DFT results

KAu5 (P6/mmm) was studied in DFT (r2SCAN), where its incompressibility equals 92 GPa. Within r2SCAN+rVV10, Si2Te (Cmcm, no. 63) is found to have a shear modulus μ of 22 GPa and an elastic modulus of 54 GPa.